Simulation summary

compound	system	method	remark	minimum Cu–F interatomic distance in charge state 0 [Å]	displacement of Cu from the lattice site in charge state 0 [Å]	minimum Cu–F interatomic distance in charge state -3 [Å]	displacement of Cu from the lattice site in charge state -3 [Å]
cubic calcium difluoride	Cu atom occupying a Ca lattice site	r2SCAN	this charge state isn't settled	2.00	0.02	2.63	1.17